Computed values

According to optB86b-vdW on r2SCAN geometries, Be diffusion by exchange with a vacancy in cubic nickel disilicide (#225) (on Si's site, paired with a vacancy of Si) (remark: not checked against measurements) has a solute–vacancy binding enthalpy at 0 K (positive when the pair is bound) of -0.17 eV.
According to HSE, the O_{N}–Si_{B} center in hexagonal boron nitride (at the measured lattice, charge +1, spin 1/2, about Cs symmetry, nucleus: O with 2 B at 1.47 Å and 1 Si at 1.75 Å, part of the defect, 1.75 Å from the atom with the most spin) has a ¹⁷O HFC principal value Aii (lowest in magnitude) of -63.5 MHz, a ¹⁷O A-tensor eigenvalue of intermediate magnitude of -64.1 MHz, a ¹⁷O principal hyperfine coupling constant (largest in magnitude) of -94.8 MHz and a core-polarization contribution to the ¹⁷O isotropic hyperfine coupling constant of 7.20 MHz.
According to r2SCAN-D4//ωB97X-D3(BJ), the product complex of the gas-phase ligand exchange Zr(N(CH3)2)4 + AlH3 → ZrH(N(CH3)2)3 + AlH2(N(CH3)2) (singlet) (remark: not checked against measurements) has a relative enthalpy ΔH at 298 K (isolated reactants taken as zero) of -170.3 kJ mol⁻¹.
At the HSE06 (partly with r2SCAN force constants) + T-matrix and Boltzmann transport level, C_{i} in indium phosphide (charge +2, no free-carrier scattering, 1e20 defects/cm³) (remark: the same calculation in r2SCAN missed its lab check on dopants that give free carriers; the defect's scattering is probably a little low; from a small supercell, whose images affect the defect strongly) shows an average phonon-defect scattering rate at 0.5 THz of 0.29 ns⁻¹, an average phonon-defect scattering rate at 1 THz of 21 ns⁻¹, an average phonon-defect scattering rate at 1.5 THz of 110 ns⁻¹, an average phonon-defect scattering rate at 2 THz of 64 ns⁻¹ and an average phonon-defect scattering rate at 3 THz of 72 ns⁻¹.
According to HSE06 ΔSCF on r2SCAN geometries, a Ga atom (with a share of the trapped electrons; neighbours O at 1.91, 1.92 and 1.93 Å; nearest metal Ga at 2.57 Å; 1.44 Å from the defect) at an O vacancy (charge 0; the missing O was bonded to 1 In and 2 Ga; nearest metals Ga at 1.4 Å, Ga at 1.5 Å, In at 3.3 Å, In at 3.4 Å and Ga at 3.5 Å) in a-InGaZnO (In:Ga:Zn = 1:2:1) (remark: not checked against measurements; a learned potential made the glass; includes a lasting rearrangement of the glass) has a Ga 2p core-level shift (CLS) from the mean Ga binding energy in the pristine film of -0.22 eV.
At the PBEsol on HSE06 geometries level, the Mg_{Si}–O_{i} center in 4H-silicon carbide (#186) (4H polytype, charge +1, spin 1/2, on the quasi-cubic site of Si, about C1 symmetry, nucleus: C with 3 Si at 1.82 to 1.83 Å and 1 Mg at 2.02 Å, 3.52 Å from the atom with the most spin) shows an isotropic ¹³C hyperfine coupling constant of 6.22 MHz, a ¹³C anisotropic hyperfine parameter b (A∥ = a + 2b) of 10.4 MHz and a spin density integrated over the atom's Voronoi cell of 0.105 electrons.
According to r2SCAN+rVV10//rev-vdW-DF2, SiH3* on C6H6-precovered Si-terminated t-MoSi2(112) (1.8 C6H6 per nm²) (1.65 nm² cell) (remark: the same calculation in rev-vdW-DF2 missed its lab check on clean surfaces; an adsorbed state may be short-lived; the clean surface's cell may differ in width) has an adsorption energy relative to that on the clean surface (positive = destabilized) of 0.25 eV.
At the DFT-LDA level, (La, Nb) co-doped monoclinic ZrO2 (P21/c) with 6.25% La and 6.25% Nb on the cation sites (clamped to the polar phase's (001) plane at 0% biaxial strain, in its own lowest orientation, one quasi-random Zr28La2Nb2O64 cell) (remark: not checked against measurements) shows an energy above the polar Pca2_1 film of -15.7 meV per formula unit.
At the r2SCAN+rVV10 level, the reaction O-SiHCl2* + O → O-SiCl2* + OH (hydrogen abstraction by a radical; following O-H* + SiHCl3 → O-SiHCl2* + HCl; the grafted Si is bonded to one O of the surface) on α-cristobalite SiO2(101) surface with 4.9 single silanol groups/nm² (1.63 nm² cell) shows an E_HOMO − E_vac of the slab before the reaction step of -8.08 eV and an E_LUMO − E_vac of the slab before reaction of -1.37 eV.
According to optB88-vdW//rev-vdW-DF2, the reaction Mo(CH2CHCH2)Cp(CO)2* → Mo(CH2CHCH2)Cp(CO)* + CO* on Mo(321) precovered with 10.8 H per nm² (1.67 nm² cell) (remark: the same calculation in rev-vdW-DF2 missed its lab check on clean surfaces' barriers; an adsorbate's ring lies on the surface, and has nearly left its metal; the saddle has no imaginary mode on a rigid slab) has a forward barrier Ea,fwd, referenced to the adsorbed reactant of 0.09 eV.
At the HSE level, the B_{Ga}–Fe_{Ga} center in gallium nitride (charge 0, spin 5/2, about C1 symmetry, nucleus: Ga with 4 N at 1.94 to 1.95 Å, 3.22 Å from the atom with the most spin) (remark: the sign means little, as η is near 1) shows a ⁶⁹Ga quadrupolar coupling constant CQ of -1.66 MHz and a quadrupole asymmetry parameter of 0.98.
According to RPBE//r2SCAN+rVV10, the etch step (*Ge)2GeF2 + H2O(g) → (*Ge)GeF2(OH) + *GeH (H2O breaking the Ge-Ge back bond; once the site has reacted with 1 F2) on Ge(100)-(2×1):F with one F per dimer atom (1.28 nm² cell) (remark: r2SCAN+rVV10 missed its lab check on barriers) has an activation energy from the adsorbed state of 1.32 eV, a transition-state energy minus the sum of the isolated reactant energies of 1.17 eV and a backward barrier of 0.58 eV.